First-principles data

formula, symmetry, system, method, remark, isotropic HFCC for ¹³C [MHz], b(¹³C) (where A∥ = a + 2b) [MHz]
diamond (carbon), -, "N_C-Be_C associate, charge +1, spin 1, about C3v symmetry, nucleus: C with 4 C at 1.54 Å, 3.8 Å from the atom with the most spin, mean of 6 alike", r²SCAN on HSE06 geometries, in a test radical the isotropic part was over 25% off the all-electron value, 1.23, 0.87
4H-SiC, P63mc, "C on Si's site next to N on C's site, 4H polytype, charge 0, spin 1/2, on the hexagonal site of C and the quasi-cubic site of Si, about Cs symmetry, nucleus: C with 3 C at 1.57 Å, part of the defect and with the most spin", r²SCAN on HSE06 geometries, in a test radical the isotropic part was over 25% off the all-electron value, 165, 66.0